Computed values

fluorine-terminated anatase TiO2(101) with 5.2 terminal and 5.2 bridging F atoms per square nanometre, O atom (bonded to H and C; donating an H bond to F) of intact adsorbed HCOOH, coverage = 0.86/nm2 | r2SCAN ΔSCF on r2SCAN+rVV10 geometries (remark: its lab check passed, but had no case like this) | binding energy E_b of the oxygen 1s level with respect to the vacuum level of the surface without adsorbates (calibrated to one measured line) 540.91 eV | O 1s BE shift from the substrate signal 3.57 eV | initial-state O 1s chemical shift referenced to the substrate signal 1.14 eV | final-state (screening) contribution to the O 1s binding energy shift from the substrate line 2.43 eV
GaN (space group P63mc) with 1.39% Y occupancy of the Ga sites (6.1×10²⁰ Y atoms per cm³), regularly spaced neutral dopants, constrained to the pristine r2SCAN cell, no SO coupling | LAK on r2SCAN geometries (remark: not checked against measurements) | doped-to-undoped conduction band velocity ratio at the filling level for one electron per dopant, corrected for supercell band folding 1 | unfolded CB spectral weight at E_F assuming 1 e⁻ per dopant 98 % | Y character of the CB (at E_F for 1 e⁻ per dopant) 0.5 % | site-projected conduction-band weight (replaced atom, before doping, at the level reached with one electron per dopant) 0.5 %
β-Si3N4(0001) (6.0 OH/nm², 6.0 NH/nm²), ordered monolayer of the silanetriol C12H25F3O3Si (O-H* + R-Si(OH)3 → O-Si(OH)2R* + H2O, R = 12,12,12-trifluorododecyl), 4 × 10¹⁴ molecules/cm², 2 per cell | BEEF-vdW on rev-vdW-DF2 geometries (remark: not checked against measurements; the silanes aren't cross-linked; the uncoated surface has a lower, rebuilt form) | energy of reaction per attached molecule starting from the unfunctionalised substrate and the gas (negative if downhill) -0.81 eV
gas-phase ion-pair formation e⁻ + Ir(NMe2)2 → Ir(NMe2)⁻ + NMe2⁺ (rearranged) + e⁻ | r2SCAN-D4//ωB97X-D3(BJ) (remark: not checked against measurements) | 0 K thermochemical threshold energy 8.54 eV